Calculated properties

r2SCAN run on Ba2CuO2F (R-3m, rhombohedral) finished: formation energy = -2.58 eV per atom
HSE06 run on Hf3Co6B3Si2Ge (Fmm2), -1.5% biaxial strain in the (001) plane finished: density of states within about 0.4 eV of the Fermi level = 0.264 states/eV per atom, energy relative to the unstrained cell = 7.180 meV/atom, mean in-plane stress, positive in tension = -6.661 GPa